Computed values

Q: What does r2SCAN give for the (100) surface of CdZn2STe2 (I-4m2) (6.3 Å film)?
A: The ionization potential is 5.33 eV.

Q: What does MS1 give for a Te atom occupying a Br lattice site in H4MnO2Br2 (C2/m, no. 12) (1/8 substitution) (remark: not the ground state; doubtful: it includes the strain energy of another functional's geometry)?
A: The substitutional energy is 2.38 eV.

Task: estimate the r²SCAN+D3(BJ)-ATM result for the (001) surface of In2VO5 (Cmcm) (15.4 Å film).
Answer: electron affinity (EA) 5.17 eV

Q: What does r²SCANh give for a Se atom occupying an O lattice site (2-fold site) in CoVO4 (Cmcm, no. 63) (1/24 substitution)?
A: The calculated maximum gap around the Fermi energy is 1.392 eV and the calculated energy gap between occupied and unoccupied states is 1.392 eV.